DFT results

- clean Si-Co-Si trilayer-terminated CoSi2(111), surface Co atom (bonded to 7 Si, and to Al of the adsorbate; 0.6 Å below the adsorbate-free surface's top heavy atom; one of 3 alike) beside reacted AlEt3 (split into C2H5Al (on Co and Si) and 2 × C2H5 (on Si)), coverage = 0.91/nm2: r²SCAN on r²SCAN+rVV10 geometries (remark: other products may be lower) ground-state Bader charge of Co -1.13 e, Bader charge on Co in the core-hole state, including the charge of the hole -0.82 e, CLS_max − CLS_min for Co 2p3/2 over like atoms (initial state) 0.14 eV
- clean Co(0001) surface, surface Co atom (bonded to 9 Co, and to 2 C of the adsorbate; 0.2 Å above the adsorbate-free surface's top heavy atom) beside intact adsorbed acetylacetone (enol), coverage = 1.19/nm2: r²SCAN on r²SCAN+rVV10 geometries ground-state Bader charge of Co 0.07 e, Bader charge on Co in the core-hole state, including the charge of the hole -0.03 e, on-site spin magnetic moment μ_s of Co (ground state, no core hole) 1.44 μB, spin magnetic moment localised on the cobalt site with the core-level vacancy present 0.28 μB